We ran HISS on tetragonal Al$_4$IrNi$_2$Rh (No. 123) and found that its electronic DOS in a window of about ±0.4 eV centered on the Fermi energy is 0.252 states/eV per atom.

We ran DFT-PBEsol on Pb substituting for Y (PbY) in B1 yttrium nitride (1/16 substitution) (remark: doubtful) and found that its energy of substitution is 5.8 eV.